Simulation summary

PW91 predicts that L12 Fe3Ni [Pm-3m] has a calculated energy gap of 0.0 eV.
WC predicts that a (110) slab of orthorhombic tridymite (silicon dioxide) [No. 20] (4.4-Å-thick slab) has a calculated energy gap of 5.8 eV. When bulk SiO2 (amorphous, fused silica) is measured, the band gap is 9.0 eV (298 K).
r2SCAN predicts that a (001) slab of NiNbO4 [No. 13] (9.9-Å-thick slab) has a calculated energy gap of 0.6 eV.
LDA+U predicts that a (110) slab of thortveitite-type zinc pyrovanadate (5.0-Å-thick slab) has a calculated energy gap of 2.7 eV.